Computed values

MgMn2O8, sheet | mTASK | IP: 8.85 eV
W2NbTaC3 in R3m, rhombohedral, neutral Ta vacancy, supercell size: 28 atoms | HSE | average DOS within approximately ±0.4 eV of the Fermi level: 0.302 states/eV per atom
SnAuAg2 in Cmcm, orthorhombic | r²SCAN | mean interatomic distance between silver and its 8 nearest neighbouring atoms: 2.943 Å
Hf2Ge in I4/mcm, tetragonal, Si-for-Ge substitution, 1 out of 8 | PET-MAD-S 1.6 (machine-learned potential) | substitution energy E_sub: -0.23 eV